According to HSE06-D3(BJ)//r2SCAN+rVV10, (benzene)(1,3-cyclohexadiene)ruthenium adsorbed on a full inhibitor layer of bis(dimethylamino)dimethylsilane (bound by SiMe2(NMe2)2 + H* → SiC4H12N* + C2H7N; 0.7 per nm²) on methylated amorphous SiO2 (a model of SiOCH), with 2.8 Si-CH3 and 1.4 OH per nm² (1.45 nm² cell) (remark: not checked against measurements; one patch of a glass that a learned potential made; the slab may have a lower form) has a molecular E_ads, negative for exothermic adsorption of -0.77 eV.